First-principles data

Formula, System, Functional, Remark, 1σ spread in the O K-edge centroid shift across 31 sites [eV], "Mean O K-edge XAS centroid shift for the 3 sites bonded to 2 In and 1 Ga, relative to the same atom in the defect-free structure [eV]", "Mean O K-edge center-of-mass shift with respect to the defect-free structure at the same site, 3 sites bonded to 2 In, 1 Ga and 1 Zn [eV]", "per-atom defect-induced shift of the O K-edge centroid, averaged over the 6 O sites coordinated by 3 In [eV]", "Mean O K-edge XAS centroid shift for the 4 sites bonded to 3 In and 1 Ga, relative to the same atom in the defect-free structure [eV]", "Mean O K-edge center-of-mass shift with respect to the defect-free structure at the same site, 3 sites bonded to 1 In, 1 Ga and 2 Zn [eV]"
amorphous In-Ga-Zn oxide (In:Ga:Zn = 3:1:1), O atom (of those within 4 Å) whose 1s level changes most at an O vacancy (charge 0), LAK with a full core hole on r²SCAN geometries, such values missed their lab check; a learned potential made the glass; some sites may ionize in a larger cell; some sites aren't minima in HSE06; some sites include a lasting rearrangement of the glass, 0.21, 0.10, -0.13, -0.11, -0.25, -0.02